First-principles data

Task: estimate the r²SCAN-D4/SMD//B3LYP-D4 result for aqueous In-O scission with the HF/H3O⁺ pair as the etchant (InF2(H2O)-OIn(OH)2(H2O) cluster for In2O3) (3 further explicit waters, etchant at 1 mol/L, its parts already together, an alternative to the lowest path found, a path on which the metal first binds the new group) (remark: this method missed its lab check; the metal has fewer neighbors than in many solids, so may react far more easily than its film; the metal may hold too few waters; ωB97M-V's barriers on metals are below measured ones; forms with a further bridge, which can be much lower, were left out).
Answer: Δ‡G at 25 °C (greatest increase from the reactants or any preceding local minimum) 49.9 kJ mol⁻¹

Task: estimate the ωB97M-V/C-PCM//B3LYP-D4 result for the aqueous-phase oxidation of Si(OH)F2-GeH3 (a cluster representing SiGe) at the Si-Ge bond by the HO2⁻ ion (3 further explicit waters, etchant at 1 mol/L, multistep oxidation) (remark: this method missed its lab check; another of the molecules may react from a side branch more easily; rough, as its top isn't a saddle; ωB97M-V's barriers for Ge and SiGe are far above those from measured etch rates).
Answer: Δ‡G at 25 °C (greatest increase from the reactants or any preceding local minimum) 51.2 kJ mol⁻¹ and log10 of the pseudo-first-order Eyring rate constant per bond in s⁻¹ at 25 °C and 1 mol/L etchant 3.8

Q: What does r²SCAN-D4/SMD//B3LYP-D4 give for the Si-O bond-breaking step in wet etching of Hf silicate by aqueous HF plus H3O⁺ (cluster model SiF3-OHf(OH)3) (3 further explicit waters, etchant at 1 mol/L, its parts already together, an alternative to the lowest path found, associative path) (remark: this method missed its lab check; the metal has fewer neighbors than in many solids, so may react far more easily than its film; the metal may hold too few waters; forms with a further bridge, which can be much lower, were left out)?
A: The Δ‡G at 25 °C (greatest increase from the reactants or any preceding local minimum) is 39.4 kJ mol⁻¹.

Task: estimate the PBE0-D3(BJ)/SMD//B3LYP-D4 result for the aqueous cleavage of the Si-N bond of Si(NHSiH3)(OH)2-NHSiH3 (a cluster model of silicon nitride) by HF2⁻ with NH4⁺ (3 further explicit waters, etchant at 1 mol/L, its parts already together, a second alternative to the lowest path found, associative path) (remark: this method missed its lab check; ωB97M-V's Si-N barriers are far below those from measured etch rates).
Answer: Δ‡G at 25 °C (greatest increase from the reactants or any preceding local minimum) 57.2 kJ mol⁻¹

Q: What does ωB97M-V/C-PCM//B3LYP-D4 give for HF2⁻-mediated Ge–O bond cleavage in Ge(GeH3)2(OH)–OGeH3 in water, a cluster model of germanium's native oxide (3 further explicit waters, etchant at 1 mol/L, associative path) (remark: this method missed its lab check)?
A: The Δ‡G at 25 °C (greatest increase from the reactants or any preceding local minimum) is 52.9 kJ mol⁻¹ and the log10 of the pseudo-first-order Eyring rate constant per bond in s⁻¹ at 25 °C and 1 mol/L etchant is 3.5.

Q: What does ωB97M-V/C-PCM//B3LYP-D4 give for the aqueous cleavage of the Si-O bond of Si-OH at a corner of the cube Si8O12, whose other corners bear H (a cluster model of SiO2) by OH⁻ (3 further explicit waters, etchant at 1 mol/L, associative path) (remark: this method missed its lab check)?
A: The Δ‡G at 25 °C (greatest increase from the reactants or any preceding local minimum) is 64.0 kJ mol⁻¹ and the log10 of the pseudo-first-order Eyring rate constant per bond in s⁻¹ at 25 °C and 1 mol/L etchant is 1.6.

Task: estimate the PBE0-D3(BJ)/SMD//B3LYP-D4 result for the F⁻/NH4⁺-driven aqueous cleavage of the Si-N bond in the SiO_xN_y model cluster Si(OSiH3)(NH2)2-NHSiH3 (3 further explicit waters, etchant at 1 mol/L, its parts already together, associative path) (remark: this method missed its lab check; probably overstates the barrier, as another protonated group would leave first; ωB97M-V's Si-N barriers are far below those from measured etch rates).
Answer: Gibbs free energy barrier at 25 °C (largest rise from the reactants or any preceding minimum, including off-path minima) 49.4 kJ mol⁻¹ and log10(k_Eyring/s⁻¹) per bond at 25 °C with 1 mol/L pre-associated etchant 4.1

Q: What does r²SCAN-D4/SMD//B3LYP-D4 give for the aqueous cleavage of the In-O bond of InCl2(H2O)-OIn(OH)2(H2O) (a cluster model of In2O3) by HF (3 further explicit waters, etchant at 1 mol/L, a path on which the metal first binds the new group) (remark: this method missed its lab check; the metal has fewer neighbors than in many solids, so may react far more easily than its film; the metal may hold too few waters; ωB97M-V's barriers on metals are below measured ones; forms with a further bridge, which can be much lower, were left out)?
A: The Δ‡G at 25 °C (greatest increase from the reactants or any preceding local minimum) is 31.8 kJ mol⁻¹ and the log10 of the pseudo-first-order Eyring rate constant per bond in s⁻¹ at 25 °C and 1 mol/L etchant is 7.2.

Task: estimate the LC-ωPBE-D3(BJ)/SMD//B3LYP-D4 result for Si-O cleavage in Si(CH2CH2CF3)(OH)2-OSiH3, a model cluster for a low-k film or a monolayer of silane, by HF(aq) accompanied by H3O⁺ (3 further explicit waters, etchant at 1 mol/L, its parts already together, associative path) (remark: this method missed its lab check).
Answer: Δ‡G at 25 °C (greatest increase from the reactants or any preceding local minimum) 76.1 kJ mol⁻¹ and log10(k_Eyring/s⁻¹) per bond at 25 °C with 1 mol/L pre-associated etchant -0.5

Q: What does r²SCAN-D4/SMD//B3LYP-D4 give for the aqueous cleavage of the Si-O bond of SiF-O at a corner of the cube Si8O12, whose other corners bear H (a cluster model of SiO2) by water (3 further explicit waters, in pure water, an alternative to the lowest path found, associative path) (remark: this method missed its lab check)?
A: The Δ‡G at 25 °C (greatest increase from the reactants or any preceding local minimum) is 57.8 kJ mol⁻¹.

Q: What does LC-ωPBE-D3(BJ)/SMD//B3LYP-D4 give for hydrolysis of the Si–N bond in the silicon nitride cluster model SiF3-NHSiH3 by water in aqueous solution (1 further explicit water, in pure water, associative path) (remark: this method missed its lab check; ωB97M-V's Si-N barriers are far below those from measured etch rates)?
A: The Δ‡G at 25 °C (greatest increase from the reactants or any preceding local minimum) is 55.6 kJ mol⁻¹ and the log10 of the Eyring rate constant per bond (s⁻¹) in pure water at 25 °C is 3.1.

Task: estimate the r²SCAN-D4/SMD//B3LYP-D4 result for the aqueous oxidation of the Si-Si bond of SiF3-SiH3 (a cluster model of silicon) by H2O2 with NH3 (3 further explicit waters, etchant at 1 mol/L, its parts already together, multistep oxidation) (remark: this method missed its lab check; a deeper minimum may come first, from which it would be higher).
Answer: Δ‡G at 25 °C (greatest increase from the reactants or any preceding local minimum) 29.5 kJ mol⁻¹ and log10(k_Eyring/s⁻¹) per bond at 25 °C with 1 mol/L pre-associated etchant 7.6

Q: What does LC-ωPBE-D3(BJ)/SMD//B3LYP-D4 give for the aqueous oxidation of the Si-H bond of Si-H on the dimer of a nine-atom cage cut from Si(100) and capped with H (a cluster model of silicon) by H2O2 with F⁻ (3 further explicit waters, etchant at 1 mol/L, its parts already together, multistep oxidation) (remark: this method missed its lab check)?
A: The Δ‡G at 25 °C (greatest increase from the reactants or any preceding local minimum) is 154.8 kJ mol⁻¹ and the log10(k_Eyring/s⁻¹) per bond at 25 °C with 1 mol/L pre-associated etchant is -14.3.

Q: What does ωB97M-V/C-PCM//B3LYP-D4 give for aqueous Si-O scission with the H3PO4/H3O⁺ pair as the etchant (Si(OH)3-OSi(OH)3 cluster for SiO2) (3 further explicit waters, etchant at 1 mol/L, its parts already together, an alternative to the lowest path found, associative path) (remark: this method missed its lab check)?
A: The Δ‡G at 25 °C (greatest increase from the reactants or any preceding local minimum) is 77.6 kJ mol⁻¹.

Q: What does ωB97M-V/C-PCM//B3LYP-D4 give for the oxidation of edge-site SiH-H at its Si-H bond on a Si₁₀ cage cluster capped with H (a model of the silicon (100) surface) by H2O2 in the presence of HF in water (3 further explicit waters, etchant at 1 mol/L, its parts already together, one-step oxidation) (remark: this method missed its lab check)?
A: The Δ‡G at 25 °C (greatest increase from the reactants or any preceding local minimum) is 146.9 kJ mol⁻¹ and the log10(k_Eyring/s⁻¹) per bond at 25 °C with 1 mol/L pre-associated etchant is -12.9.

Task: estimate the PBE0-D3(BJ)/SMD//B3LYP-D4 result for the Si–N bond-breaking reaction between HF and SiF2-NH in the Si3N4 model ring SiF2NH(SiH2NH)3 under aqueous conditions (3 further explicit waters, etchant at 1 mol/L, an alternative to the lowest path found, associative path) (remark: this method missed its lab check; ωB97M-V's Si-N barriers are far below those from measured etch rates).
Answer: Δ‡G at 25 °C (greatest increase from the reactants or any preceding local minimum) 36.2 kJ mol⁻¹

Q: What does LC-ωPBE-D3(BJ)/SMD//B3LYP-D4 give for Sn-N scission by HF2⁻ at an oxidized Sn nitride surface (aqueous, cluster model SnF3-NHSn(OH)3) (3 further explicit waters, etchant at 1 mol/L, a path on which the metal first binds the new group) (remark: this method missed its lab check; the metal has fewer neighbors than in many solids, so may react far more easily than its film; the metal may hold too few waters; ωB97M-V's barriers on metals are below measured ones; forms with a further bridge, which can be much lower, were left out)?
A: The Δ‡G at 25 °C (greatest increase from the reactants or any preceding local minimum) is 116.9 kJ mol⁻¹ and the log10 of the pseudo-first-order Eyring rate constant per bond in s⁻¹ at 25 °C and 1 mol/L etchant is -7.7.

Task: estimate the r²SCAN-D4/SMD//B3LYP-D4 result for the oxidation of edge-site Si(OH)-H at its Si-H bond on a Si₁₀ cage cluster capped with H (a model of the silicon (100) surface) by H2O2 in the presence of HCl in water (3 further explicit waters, etchant at 1 mol/L, its parts already together, an alternative to the lowest path found, one-step oxidation) (remark: this method missed its lab check).
Answer: Δ‡G at 25 °C (greatest increase from the reactants or any preceding local minimum) 62.2 kJ mol⁻¹

Q: What does ωB97M-V/C-PCM//B3LYP-D4 give for the aqueous cleavage of the Ge-Ge bond of Ge(GeH3)(OH)2-GeH3 (a cluster model of germanium) by HF2⁻ (3 further explicit waters, etchant at 1 mol/L, an alternative to the lowest path found, associative path) (remark: this method missed its lab check; ωB97M-V's barriers for Ge and SiGe are far above those from measured etch rates)?
A: The Δ‡G at 25 °C (greatest increase from the reactants or any preceding local minimum) is 108.3 kJ mol⁻¹.

Task: estimate the ωB97M-V/C-PCM//B3LYP-D4 result for the rupture of the Si–N linkage upon HF2⁻ attack on Si(OH)3–NH2 (a molecular model of silicon nitride) in aqueous media (6 further explicit waters, etchant at 1 mol/L, associative path) (remark: this method missed its lab check; ωB97M-V's Si-N barriers are far below those from measured etch rates).
Answer: Δ‡G at 25 °C (greatest increase from the reactants or any preceding local minimum) 28.4 kJ mol⁻¹ and log10 of the pseudo-first-order Eyring rate constant per bond in s⁻¹ at 25 °C and 1 mol/L etchant 7.8

Q: What does PBE0-D3(BJ)/SMD//B3LYP-D4 give for the aqueous oxidation of the Si-C bond of Si(OSiH3)(OH)2-CH3 (a cluster model of a low-k organosilicate) by peracetic acid (3 further explicit waters, etchant at 1 mol/L, multistep oxidation) (remark: this method missed its lab check; B3LYP-D4 and ωB97M-V disagree, so the saddle may be misplaced)?
A: The Δ‡G at 25 °C (greatest increase from the reactants or any preceding local minimum) is 138.2 kJ mol⁻¹ and the log10 of the pseudo-first-order Eyring rate constant per bond in s⁻¹ at 25 °C and 1 mol/L etchant is -11.4.

Task: estimate the r²SCAN-D4/SMD//B3LYP-D4 result for Si-Si bond cleavage in Si(SiH3)F2-SiH3 (a cluster model of silicon) by HF2⁻ in aqueous solution (4 further explicit waters, etchant at 1 mol/L, an alternative to the lowest path found, associative path) (remark: this method missed its lab check; rough, as a constrained structure stands in for a saddle).
Answer: Δ‡G at 25 °C (greatest increase from the reactants or any preceding local minimum) 56.1 kJ mol⁻¹

Task: estimate the PBE0-D3(BJ)/SMD//B3LYP-D4 result for the cleavage of the Si–N bond by aqueous HF2⁻ in the SiF3-NHCH3 cluster model of SiCN (3 further explicit waters, etchant at 1 mol/L, an alternative to the lowest path found, associative path) (remark: this method missed its lab check; ωB97M-V's Si-N barriers are far below those from measured etch rates).
Answer: Δ‡G at 25 °C (greatest increase from the reactants or any preceding local minimum) 59.7 kJ mol⁻¹

Task: estimate the ωB97M-V/C-PCM//B3LYP-D4 result for the aqueous-phase water attack that cleaves the Si-C bond of a low-k carbon-doped oxide model (the SiF3-CH3 cluster) (1 further explicit water, in pure water, an alternative to the lowest path found, associative path) (remark: this method missed its lab check; a structure keeps a stray imaginary mode).
Answer: Δ‡G at 25 °C (greatest increase from the reactants or any preceding local minimum) 174.5 kJ mol⁻¹

Q: What does LC-ωPBE-D3(BJ)/SMD//B3LYP-D4 give for the Cd(OH)(H2O)2-SeH + Br2 reaction in water (Cd–Se bond oxidation, cluster model of CdSe) (3 further explicit waters, etchant at 1 mol/L, multistep oxidation) (remark: this method missed its lab check; rough, as its top isn't a saddle; the metal has fewer neighbors than in many solids, so may react far more easily than its film; the metal may hold too few waters; ωB97M-V's barriers on metals are below measured ones)?
A: The Δ‡G at 25 °C (greatest increase from the reactants or any preceding local minimum) is 8.2 kJ mol⁻¹ and the log10 of the pseudo-first-order Eyring rate constant per bond in s⁻¹ at 25 °C and 1 mol/L etchant is 11.4.

Q: What does ωB97M-V/C-PCM//B3LYP-D4 give for the rupture of the Si–N linkage upon HF2⁻ attack on Si(NH2)3–NH2 (a molecular model of silicon nitride) in aqueous media (2 further explicit waters, etchant at 1 mol/L, associative path) (remark: this method missed its lab check; ωB97M-V's Si-N barriers are far below those from measured etch rates)?
A: The Δ‡G at 25 °C (greatest increase from the reactants or any preceding local minimum) is 54.6 kJ mol⁻¹ and the log10 of the pseudo-first-order Eyring rate constant per bond in s⁻¹ at 25 °C and 1 mol/L etchant is 3.2.

Q: What does r²SCAN-D4/SMD//B3LYP-D4 give for the Ge–O bond-breaking reaction in aqueous HF2⁻ etching of SiGe oxide, modeled by the Ge(OH)F2-OSiH3 cluster (3 further explicit waters, etchant at 1 mol/L, associative path) (remark: this method missed its lab check)?
A: The Gibbs free energy barrier at 25 °C (largest rise from the reactants or any preceding minimum, including off-path minima) is 46.8 kJ mol⁻¹ and the log10 of the pseudo-first-order Eyring rate constant per bond in s⁻¹ at 25 °C and 1 mol/L etchant is 4.6.

Q: What does ωB97M-V/SMD//B3LYP-D4 give for the aqueous oxidation of the Si-Si bond of Si(OH)3-Si(GeH3)3 (a cluster model of SiGe) by H2O2 (3 further explicit waters, etchant at 1 mol/L, multistep oxidation) (remark: this method missed its lab check)?
A: The Δ‡G at 25 °C (greatest increase from the reactants or any preceding local minimum) is 98.3 kJ mol⁻¹, the log10 of the pseudo-first-order Eyring rate constant per bond in s⁻¹ at 25 °C and 1 mol/L etchant is -4.4 and the log10 of the dilute-limit bimolecular TST rate constant per bond in M⁻¹ s⁻¹ at 25 °C is -4.4.

Task: estimate the LC-ωPBE-D3(BJ)/SMD//B3LYP-D4 result for the aqueous cleavage of the Si-Si bond of Si(OH)3-SiH2CH3 (a cluster model of carbon-doped silicon) by HF (3 further explicit waters, etchant at 1 mol/L, an alternative to the lowest path found, associative path) (remark: this method missed its lab check).
Answer: Δ‡G at 25 °C (greatest increase from the reactants or any preceding local minimum) 135.9 kJ mol⁻¹

Task: estimate the LC-ωPBE-D3(BJ)/SMD//B3LYP-D4 result for the aqueous cleavage of the Sc-N bond of Sc(OH)F(H2O)-NHSc(OH)2(H2O) (a cluster model of ScN) by H2O2 (keeping its O-O bond) (3 further explicit waters, etchant at 1 mol/L, a path on which the metal first binds the new group) (remark: this method missed its lab check; the metal has fewer neighbors than in many solids, so may react far more easily than its film; the metal may hold too few waters; ωB97M-V's barriers on metals are below measured ones; forms with a further bridge, which can be much lower, were left out).
Answer: Gibbs free energy barrier at 25 °C (largest rise from the reactants or any preceding minimum, including off-path minima) 52.6 kJ mol⁻¹ and log10 of the pseudo-first-order Eyring rate constant per bond in s⁻¹ at 25 °C and 1 mol/L etchant 3.6

Q: What does r²SCAN-D4/SMD//B3LYP-D4 give for Si-Si bond breaking in Si(OH)F-Si by H2O with NH3 assistance, edge site, ten-atom Si cage with H termination, (100)-face cluster model, aqueous (3 further explicit waters, etchant at 1 mol/L, associative path) (remark: this method missed its lab check)?
A: The Δ‡G at 25 °C (greatest increase from the reactants or any preceding local minimum) is 43.9 kJ mol⁻¹ and the log10 of the pseudo-first-order Eyring rate constant per bond in s⁻¹ at 25 °C and 1 mol/L etchant is 5.1.

Task: estimate the PBE0-D3(BJ)/SMD//B3LYP-D4 result for the aqueous cleavage of the Si-Si bond of SiF3-SiH3 (a cluster model of silicon) by F⁻ with NH4⁺ (3 further explicit waters, etchant at 1 mol/L, its parts already together, associative path) (remark: this method missed its lab check).
Answer: Δ‡G at 25 °C (greatest increase from the reactants or any preceding local minimum) 85.0 kJ mol⁻¹ and log10(k_Eyring/s⁻¹) per bond at 25 °C with 1 mol/L pre-associated etchant -2.1